Calculated properties

r2SCAN+rVV10 predicts that a surface O atom (bonded to 3 Hf, and to Hf of the adsorbate; 0.4 Å below the adsorbate-free surface's top heavy atom; one of 2 alike) beside the adsorbed product of the step HfCp(NMe2)3 → Hf(C5H5)(NMe2)2* + NMe2* on bare monoclinic HfO2(-111) (coverage 0.76 per nm²) (remark: the product may have lower forms) has a shortest O–Hf bond of 2.20 Å, a maximum O–Hf bond length of 2.37 Å and a distance from surface O to the bonded Hf atom of the adsorbate of 2.29 Å.